First-principles data

Crystal & Symmetry & Theory & Remark & Highest magnetic moment on any atom [μ_B] & μ0M [T] & Energy by which FM order is favored over the best competing order [meV per magnetic atom] \\
\hline
Pb7Ni8ZrI8O48 & #5 & HSE06 & the magnetic order is undecided & 1.71 & 0.00 & -1 \\